With a mean-field microkinetic model on r2SCAN+rVV10//rev-vdW-DF2 (worse than guessing on published processes), we obtain for the Ir(MeCp)(COD)/H2 process for thermal ALD of Ir on Ir(111) (doses: 10 Pa for 2 s then 100 Pa for 10 s, with 5 s purges, cod: 1,5-cyclooctadiene) (remark: this model missed its lab check; the model has no sink for the precursor's carbon, so any that stays limits growth; self-limited growth) a net areal density of Ir atoms added per cycle at 400 °C of 1.2 atoms/nm².